First-principles data

Calculations on Rb4PdC16Cl6 (Cm, No. 8) with r²SCAN yield a formation energy of -0.7 eV/atom.
With r2SCAN fit to orders, Monte Carlo, we obtain for RbNaMn2P2 (P4/nmm, No. 129) (transition: Néel) a Néel temperature by the fit to orders of 591 K.